| Compound | Symmetry | Theory | Interband ε2 (0.5 eV) | Interband ε2 (0.75 eV) | Interband ε2 (1 eV) | Interband ε2 (1.25 eV) | Interband ε2 (1.5 eV) | Interband ε2 (2 eV) |
|---|---|---|---|---|---|---|---|---|
| Ca3Rh2Zn4 | C2/m | r²SCAN | 50 | 45 | 41 | 27 | 20 | 16 |